Calculated properties

r2SCAN+D3(BJ) predicts that HfZrSe2Te2 (space group P-3m1) (2 + 2 superlattice) has a DOS near EF (about ±0.4 eV) of 0.167 states/eV per atom.
DFT (r2SCAN) predicts that monoclinic cesium nickel rhodium sulfide Cs₂NiRhS₄ (space group #10) (m/n superlattice, m = 1, n = 1) has a DOS near EF (about ±0.4 eV) of 0.266 states/eV per atom, a spin polarization around the Fermi energy of 84.71 % and a largest on-site spin moment of 0.977 Bohr magnetons.
PBEsol+U predicts that tetragonal YPdAsP (space group #129) has a DOS near EF (about ±0.4 eV) of 0.668 states/eV per atom.
DFT (PBEsol) gives tetragonal intermetallic Zr₄IrCu (space group #123) a DOS near EF (about ±0.4 eV) of 0.785 states/eV per atom.
SCAN gives orthorhombic ordered TaSi₀.₅Ge₁.₅ (space group #38) a DOS near EF (about ±0.4 eV) of 0.272 states/eV per atom.
vdW-DF-cx gives L1₂-ordered Pt₃Ag a DOS near EF (about ±0.4 eV) of 0.887 states/eV per atom.
HSE12s predicts that rock-salt HgSe (space group Fm-3m) has a DOS near EF (about ±0.4 eV) of 0.360 states/eV per atom.
hybrid DFT (HSE06) gives rhombohedral ordered GaAs₀.₅Sb₀.₅ (space group #166) a DOS near EF (about ±0.4 eV) of 0.376 states/eV per atom.